Simulation summary

lanthanum zirconate (110)/germanium(110); r2SCAN+rVV10; work of separation: 0.989 J/m²; shortest distance across: 1.92 Å; interface dipole: -1.83 eV